First-principles data

The (110) face of cubic sodium thallium aluminum fluoride NaTl2AlF6 (space group Fm-3m) (8.8 Å film) was studied in HSE06, where its calculated lowest direct bandgap equals 5.220 eV.